formula, case, method, remark, impurity segregation energy from the most stable site in the copper bulk (negative if the impurity is bound) [eV]
interstitial C at the asymmetric 52.2° grain boundary (3 -4 0)/(2 -11 10) (Σ75) in fcc Cu, "site ranked 3 of 70 from the most stable by a learned potential, 1.04 solute atoms per nm²", PBEsol, not checked against measurements; may depend on the cell's size, -0.83